Simulation summary

| crystal | symmetry | functional | electronic density of states near the Fermi level (within about 0.4 eV) [states/eV per atom] |
|---|---|---|---|
| Cd₅Pb₃S₂Se₂Te₄ | Fmmm, orthorhombic | DFT (PBEsol) | 0.184 |